DFT results

GaHg₂Ni₃ (P4/mmm), uniaxial strain ε = +0.75% along [110]
functional: DFT-LDA
DOS within ~0.2 eV of EF: 0.574 states/eV per atom

PdBi (P6₃/mmc)
functional: GGA-PBE
DOS within ~0.2 eV of EF: 0.488 states/eV per atom
average electron speed at the Fermi level: 8.527 10⁵ m/s
energy per atom referenced to the Cmc21 structure: -9.97 meV atom⁻¹

Au
functional: GGA-PBE
DOS within ~0.2 eV of EF: 0.292 states/eV per atom
average electron speed at the Fermi level: 13.28 10⁵ m/s
Hill shear modulus: 18.24 GPa
Young's modulus (Voigt–Reuss–Hill average): 52.44 GPa
C11: 154.1 GPa
C12: 132.7 GPa
experiment: shear modulus = 27 GPa (polycrystal, pure, annealed), Young's modulus = 78.5 GPa (fcc), C11 = 186 GPa (fcc), C12 = 157 GPa (fcc)

Ta2NbN3 (P-6m2)
functional: r²SCAN+rVV10
DOS within ~0.2 eV of EF: 0.036 states/eV per atom

NbTi5C2N2 (C2), +2% biaxial strain in the (001) plane, other dimensions held
functional: r2SCAN meta-GGA
DOS within ~0.2 eV of EF: 0.604 states/eV per atom
strain-induced change in total energy: 15.39 meV atom⁻¹
average in-plane stress (σxx + σyy)/2 (tensile > 0): 10.28 GPa

Ag₃La₃Si₂Ge (P6̄), +1% equibiaxial strain in (0001)
functional: r2SCAN meta-GGA
remark: doubtful
DOS within ~0.2 eV of EF: 0.105 states/eV per atom

ReSSe (P6̄m2)
functional: PBE+D3(BJ)
DOS within ~0.2 eV of EF: 0.852 states/eV per atom
Hill shear modulus: 31.13 GPa
Young's modulus (Voigt–Reuss–Hill average): 72.70 GPa
C11: 85.64 GPa
C12: -8.62 GPa
C13: 26.36 GPa

NiPtFe (P3m1), -0.5% equibiaxial strain in (0001)
functional: r2SCAN meta-GGA
DOS within ~0.2 eV of EF: 0.781 states/eV per atom
average electron speed at the Fermi level: 4.343 10⁵ m/s
near-EF spin polarization: -59.39 %
max. atomic spin moment ms: 3.100 Bohr magnetons

HfFe₂BaO₆ (R32)
functional: DFT-LDA
DOS within ~0.2 eV of EF: 0.538 states/eV per atom
near-EF spin polarization: -47.18 %
max. atomic spin moment ms: 3.179 Bohr magnetons

Na2PtGeO4 (P-3m1)
functional: GGA-PBE
DOS within ~0.2 eV of EF: 0.508 states/eV per atom

RhTi (P6̄m2), at the lattice parameters of TiCo
functional: GGA-PBEsol
DOS within ~0.2 eV of EF: 1.073 states/eV per atom
average electron speed at the Fermi level: 3.093 10⁵ m/s

TiNb2MoC2 (Cm)
functional: GGA-PBE
DOS within ~0.2 eV of EF: 0.503 states/eV per atom